| Crystal | Symmetry | Theory | Remark | ΔHf [eV/atom] |
|---|---|---|---|---|
| Sr2MnOsO6 | I4/m | PBE+U | - | -2.42 |
| trigonal Al2NAs | P3m1, no. 156 | r²SCAN | doubtful: it includes the strain energy of another functional's geometry | -0.46 |